Calculated properties

W3VSe8 (space group P-6m2, no. 187) by HSE06 (remark: doubtful) -> calculated E_gap 0.41 eV
Na2CuAsO4 (space group P1) by PBEsol -> calculated E_gap 0.38 eV
Cd4GeSiO8 (space group P2/m), on the lattice of Cd4SnSiO8 by GW (G0W0@r2SCAN) -> calculated E_gap 1.69 eV
ordered ScAuTe1.75Se0.25 (space group R3m, no. 160) by r2SCANh (remark: doubtful) -> calculated E_gap 0.67 eV
YVS4 (space group I41/a, no. 88) by PBEsol -> calculated E_gap 0.39 eV
ordered Rb0.5K0.5As3 (space group I422, no. 97) by HSE06 -> calculated E_gap 0.00 eV
fcc elemental tin by AM05 -> calculated E_gap 0.00 eV [expt.: Sn (α (gray tin), Fd-3m): band gap 0.0 eV (zero-gap)]
Ca2AuCu4As3 (space group P-4m2), +2.4% biaxial strain in the (001) plane by v2-sregTM -> calculated E_gap 0.00 eV
H4FeNBr3 (space group P63) by HSE06 -> calculated E_gap 3.25 eV
SrLaF5 (space group P4/mmm, no. 123) by GW (G0W0@PBEsol) -> calculated E_gap 8.55 eV
BeMg2SeTe2 (space group Imm2), +2.4% biaxial strain in the (010) plane, other dimensions held by PBEsol -> calculated E_gap 1.67 eV
BeZnTe2 (space group Pm, no. 6), Pm order with 50% unlike pairs by HSE06 -> calculated E_gap 2.61 eV